{"formula": "O vacancy near the amorphous HfO2/amorphous Al2O3 interface", "case": "5.5 Å into the amorphous HfO2 from interface 1, at a site bonded to 3 Hf", "xc": "hybrid DFT (HSE06)", "remark": "one site in one model; shallow levels aren't counted; a lower structure may be missing", "lowest-formation-energy charge state with the Fermi level at the valence band edge of amorphous HfO2 [e]": 2, "stable charge state with the Fermi level at the conduction band minimum of a-HfO2 [e]": 0.00}
{"formula": "Ta on Hf's site near the interface of amorphous HfO2 on amorphous SiO2", "case": "0.1 Å into the amorphous HfO2 from interface 2, at a site bonded to 7 O", "xc": "HISS", "remark": "one site in one model; shallow levels aren't counted; includes a wider rearrangement of the stack", "lowest-formation-energy charge state with the Fermi level at the valence band edge of amorphous HfO2 [e]": 1, "stable charge state with the Fermi level at the conduction band minimum of a-HfO2 [e]": -3}